Calculated properties

RuSrO3 (No. 65) by r²SCAN -> elastic stiffness constant C11 272 GPa, elastic stiffness constant C12 64.5 GPa, elastic stiffness constant C13 85.9 GPa, elastic stiffness constant C22 284 GPa, elastic stiffness constant C23 65.3 GPa, elastic stiffness constant C33 439 GPa